Simulation summary

PET-OMat-S (machine-learned potential) run on Mo2RhNi5 (Amm2) finished: volume = 12 Å³ per atom
M06 run on Rb2K2AgAuP2 (Pm) finished: calculated minimum direct band gap = 2.448 eV
AM05 run on AlYCu2 (Fm-3m) finished: DOS near EF (about ±0.2 eV) = 0.375 states/eV per atom, ⟨vF⟩ = 6.151 10⁵ m/s
DFT (PBEsol) run on anti-CdI2-type Ti2O (P-3m1) finished: DOS near EF (about ±0.2 eV) = 0.363 states/eV per atom, ⟨vF⟩ = 3.696 10⁵ m/s
TPSSh run on BaZn2As2 (P-3m1), under biaxial strain of +1% in the (0001) plane finished: onset energy of strong light absorption (abs. coeff. 10/μm) = 1.974 eV, R at 589 nm = 39.88 %, real part of the complex refractive index at 589 nm = 4.294, 589 nm extinction coefficient = 0.737, real part of the complex refractive index at 193 nm = 1.418, 193 nm extinction coefficient = 2.403
DFT (PBEsol) run on Ga4AsTe3 (Cmmm) finished: formation energy = -0.2 eV per atom
DFT (r2SCAN) run on CdBiAsO5 (P-1), under biaxial strain of +3% in the (001) plane finished: volume = 15 Å³ per atom
DFT (PBEsol) run on HfMo5 (Cmmm), using the VMo5 cell parameters finished: DOS near EF (about ±0.2 eV) = 0.449 states/eV per atom, Hill shear modulus = 130.0 GPa, isotropic Young's modulus in the Voigt–Reuss–Hill (VRH) scheme = 343.5 GPa, VRH Poisson's ratio = 0.321, longitudinal sound speed in the polycrystalline material = 6.354 km s⁻¹, polycrystalline transverse sound velocity = 3.263 km s⁻¹
r2SCAN-L run on ScZnBi (I4/mmm), using the TiZnBi cell parameters finished: DOS near EF (about ±0.2 eV) = 0.697 states/eV per atom
DFT (PBEsol) run on YHfNO2 (I212121) finished: volume = 13 Å³ per atom
hybrid DFT (HSE06) run on Ta2WVTe8 (P3m1), under biaxial strain of +1.6% in the (0001) plane finished: calculated Eg = 0.0 eV
CHGNet 0.3.0 (machine-learned potential) run on OsBi6O12 (R-3) finished: bulk elastic modulus = 75 GPa
DFT (r2SCAN) run on Co4Mn3Fe (Im-3m) finished: bulk elastic modulus = 207 GPa
DFT (PBEsol) run on Cu5Zn4In (P4/mmm), uniaxially strained by +0.8% along [110] finished: volume = 13 Å³ per atom
DFT (r2SCAN) run on Ge2SiN4 (I-42d), -1% uniaxial strain along [001] finished: 50th-percentile optical transition energy = 9.378 eV, elastic strain energy = 0.745 meV/atom, σ_uniaxial (tensile > 0) = -2.083 GPa
DFT (PBEsol) run on FeAlGe (P42/mmc) finished: lowest ω_opt(Γ) (< 0 if imaginary) = 113.8 cm⁻¹